DFT results

| compound | symmetry | theory | result | lab value |
|---|---|---|---|---|
| Mg3Sb2As2O6F6 | Fmm2 | r²SCAN+rVV10 | theoretical density 4.45 g/cm3; cohesive energy 4.61 eV atom⁻¹ | - |
| tetragonal Ca1 Hg1 Mo4 O16 Sr2 | #81 | r²SCAN+rVV10 | mean atomic volume 13.6 Å^3/atom | - |
| cubic mercury telluride | #216 | DFT (LDA) | heat of formation -0.13 eV atom⁻¹ | formation enthalpy = -32.2 kJ/mol (cubic, 298 K) |
| GeSbS3 | R-3 | DFT-HSE06 | computed bandgap energy 1.80 eV | - |